PET-OMat-S (machine-learned potential) predicts that Al8P3As5 (#38) has an isotropic shear modulus μ (Hill approximation) of 41.73 GPa, a polycrystalline Young's modulus (Hill) of 105.0 GPa, a polycrystalline Poisson's ratio ν (Hill average) of 0.258, a Vickers hardness predicted by an empirical model of 6.302 GPa, a polycrystalline P-wave velocity of 6.367 km s⁻¹ and a transverse elastic wave velocity in the polycrystal of 3.638 km s⁻¹.
PBE predicts that Sr6N2BiAs (#225) (on the lattice of Sr6N2BiSb) has an isotropic shear modulus μ (Hill approximation) of 35.69 GPa, a polycrystalline Young's modulus (Hill) of 82.85 GPa, a C11 of 90.84 GPa, a C12 of 15.65 GPa and a C44 of 34.47 GPa.
Stillinger-Weber (force field) gives Zn3SSeTe (#156) an isotropic shear modulus μ (Hill approximation) of 36.45 GPa, a polycrystalline Young's modulus (Hill) of 96.50 GPa, a C11 of 162.9 GPa, a C12 of 77.35 GPa, a C13 of 56.66 GPa and a C33 of 126.0 GPa.
MACE-MPA-0 (machine-learned potential) predicts that Ca2TiPbO6 (#123) has an isotropic shear modulus μ (Hill approximation) of 66.89 GPa, a polycrystalline Young's modulus (Hill) of 174.1 GPa, a C11 of 243.3 GPa, a C12 of 119.0 GPa, a C13 of 81.74 GPa and a C33 of 265.4 GPa.
MACE-MPA-0 (machine-learned potential) predicts that Ga3PNSb (#8) has an isotropic shear modulus μ (Hill approximation) of 29.75 GPa and a polycrystalline Young's modulus (Hill) of 76.43 GPa.
PBE predicts that SnSi3Ge4 (#215) has an isotropic shear modulus μ (Hill approximation) of 47.81 GPa, a polycrystalline Young's modulus (Hill) of 115.0 GPa, a C11 of 113.0 GPa, a C12 of 40.31 GPa and a C44 of 57.46 GPa.
MACE-MPA-0 (machine-learned potential) gives Li4Au2SiSn (#160) an isotropic shear modulus μ (Hill approximation) of 31.22 GPa, a polycrystalline Young's modulus (Hill) of 80.81 GPa, a C11 of 125.5 GPa, a C12 of 39.01 GPa, a C13 of 32.37 GPa and a C33 of 131.1 GPa.
MACE-MPA-0 (machine-learned potential) gives NbWSi4 (#65) an isotropic shear modulus μ (Hill approximation) of 164.0 GPa, a polycrystalline Young's modulus (Hill) of 403.2 GPa, a polycrystalline Poisson's ratio ν (Hill average) of 0.229, a polycrystalline P-wave velocity of 7.761 km s⁻¹, a transverse elastic wave velocity in the polycrystal of 4.600 km s⁻¹ and a Debye temperature derived from elastic moduli of 630.9 K.